DFT results

cubic NaLiSe (110) (F-43m) (thickness t = 18.4 Å) was studied in HSE06@PBE (remark: doubtful: the cells may differ in a second way, such as a distortion that only some of them made, so their differences needn't come from the stated change), where its CBM depth below vacuum equals 2.0 eV.

Within GGA-PBE, orthorhombic TaNbAsP (010) (Imm2) (thickness t = 3.4 Å) is found to have an E_vac − E_VBM of 4.8 eV.

Within RPBE, a neutral Pt vacancy in ZrPtSi (Pnma) (24-atom cell, from the pure elements) (remark: doubtful: it includes the strain energy of another functional's geometry) is found to have a formation energy E_f of 3.0 eV.

A nanosheet of monoclinic gallium telluride (1L) was studied in HSE06@PBE, where its CBM depth below vacuum equals 3.3 eV.